Simulation summary

Cr2Pd9Bi (P4/mmm, No. 123) by r2SCAN -> mean atomic volume 16 A^3/atom
CsAcMnS4 (P21/m, No. 11) by r2SCAN+rVV10 -> mean atomic volume 29 A^3/atom
Tl3Dy2SbTe6 (C2/m, No. 12) by r2SCAN+rVV10 -> mean atomic volume 34 A^3/atom
Sr2Ca5Sn3N2 (Cmmm) by r2SCAN -> mean atomic volume 26 A^3/atom
ScPt7Si2 (I4/mmm, No. 139) by r2SCAN -> mean atomic volume 16 A^3/atom
Hg2CrF2 (P4/mbm, No. 127) by r2SCAN+rVV10 -> mean atomic volume 18 A^3/atom
Ni9InAl2 (P4/mmm, No. 123) by r2SCAN -> mean atomic volume 12 A^3/atom
Sc4RhCu2Al (R-3m, No. 166) by r2SCAN -> mean atomic volume 18 A^3/atom